Simulation summary

When fluorine at the tellurium position (FTe) in InGeTe3 (R-3) (in the growth that favours it most) is calculated with r2SCAN+rVV10 with HSE06 band edges, the midgap formation energy is 0.95 eV.

When S vacancy in Bi3O2S3 (I4/mmm) (site 4e at 0 0 0.48, in the growth that favours it most) is calculated with r2SCAN+rVV10 with HSE06 band edges, the midgap formation energy is 0.30 eV.

When boron at the silicon position (BSi) in silicon pyrophosphate (SiP2O7) (P63/m) (in the growth that favours it most) is calculated with r2SCAN with HSE06 band edges (remark: further charges may be stable), the midgap formation energy is 2.59 eV.

When interstitial Zn in BaZnP2O7 (P-1) (in the growth that favours it most) is calculated with r2SCAN with HSE06 band edges (remark: further charges may be stable), the midgap formation energy is 2.50 eV.

We ran r2SCAN+rVV10 with HSE06 band edges on a hydrogen interstitial (H_i) in Ge2SiAs3 (C2/m) (in the growth that favours it most) and found that its midgap formation energy is 1.78 eV.

We ran r2SCAN with HSE06 band edges on Ba on K's site in K2ZrGe2O7 (C2/c) (in the growth that favours it most) and found that its midgap formation energy is -0.43 eV.

When nickel at the zinc position (NiZn) in Zn2GaO2N (Cmc21) (in equilibrium with the phases into which the crystal would decompose) is calculated with r2SCAN with HSE06 band edges (remark: further charges may be stable), the midgap formation energy is 2.74 eV.

When a ruthenium interstitial (Ru_i) in germanium (Ge) (in the growth that favours it most) is calculated with r2SCAN with HSE06 band edges (remark: further charges may be stable), the midgap formation energy is 3.98 eV.

When Sn on In's site in In3AlSb4 (I-42m) (site 4d at 0 0.5 0.25, in the growth that favours it most) is calculated with r2SCAN+rVV10 with HSE06 band edges, the midgap formation energy is 0.21 eV.

We ran r2SCAN with HSE06 band edges on F on S's site in chalcopyrite CuGaS2 (I-42d) (in the growth that favours it most) and found that its midgap formation energy is 1.59 eV.

When interstitial H in HP2-SiS2 (P21/c) (in the growth that favours it most) is calculated with r2SCAN with HSE06 band edges, the midgap formation energy is 1.55 eV.

When aluminum at the beryllium position (AlBe) in BeZnGe2As4 (I-4) (in the growth that favours it most) is calculated with r2SCAN with HSE06 band edges, the midgap formation energy is 0.48 eV.